Computed values

When ordered CuBS1.5Se0.5 (space group C2) (-1% (001) biaxial strain) is calculated with DFT-PBEsol, the static dielectric constant κ is 10.1.